Simulation summary

TiN(100) (clean surface), dicarbonyl(methylcyclopentadienyl)(nitrosyl)molybdenum adsorbed on a full inhibitor layer of aniline (bound by aniline → C6H6N* + ½ H2; 4.5 per nm²), less one molecule per cell,, at a gas pressure of 10 Pa, in a 1.78 nm² simulation cell / transition-state theory on rev-vdW-DF2//r2SCAN+rVV10 (remark: not checked against measurements; its electronic state is in doubt; with estimated vibrations) / log10(equilibrium coverage) of the molecularly adsorbed species at 250 °C, as a fraction of sites and with reactions neglected -8.5